First-principles data

Calculations on the (010) surface of FeCoNi in Imm2 (5.3 Å film) with DFT (PBEsol) yield a mean density of states in a window of roughly ±0.2 eV centred on E_F of 1.241 states/eV per atom, a spin polarization near E_F of -69.05 % and a largest atomic spin magnetic moment of 2.818 Bohr magnetons.